First-principles data

Calculations on Cu3AgHf2P4 in Cm with HSE (remark: doubtful: it includes the strain energy of another functional's geometry) yield an energy of mixing from Cu2HfP2 and Ag2HfP2 in the P-3m1 structure of 29.26 meV/atom.